Calculated properties

Formula  Symmetry  Case  Method  Calculated band gap [eV]  measured
CdZnS2  P3m1  -  HSE06 hybrid DFT  2.42  -
Al5GaN6  P31m  -3% [0001] uniaxial strain  MS2  4.02  -
Y2TaNbO8  P2  P = 12 GPa  PBE0@PBE  6.35  -
LiCrTe2  P-3m1  -  HSE03  0.00  -
RbNbF3  Pm-3m  P = 8 GPa  DFT (PBE)  0.00  -
In3GaP2As2  Amm2  P = 1 GPa  PBE+D3(BJ)  0.24  -
Ba4HfZrTi2O12  Amm2  +2% biaxial (100) strain at constant perpendicular cell length  DFT (PBE)  2.37  -
thortveitite-type In2Ge2O7  C2/m  P = 5 GPa  HSE06@PBE  3.99  In2Ge2O7 (C2/m) at ambient pressure: band gap = 4.43 eV
K2NiF4-type Ca2GeO4  -  P = 10 GPa  HSE03  5.47  -
H2GeMoO6  R-3  -  HSE06 hybrid DFT  2.63  -
WSTe  R3m  -  r2SCAN meta-GGA  0.62  -
InGa2P3  P3m1  -  r2SCAN meta-GGA  1.49  -
NiCoO2  R-3m  with the lattice vectors of PtCoO2  LAK  0.00  -
marcasite FeS2  Pnnm  +2% biaxial strain in the (001) plane  DFT (PBEsol)  0.64  -
LaBiAl2O6  I-42m  -  DFT (PBEsol)  2.51  -
hexagonal Y2O3  P-3m1  -  HSE06@PBE  5.96  Y2O3 (cubic, Ia-3): band gap = 5.6 eV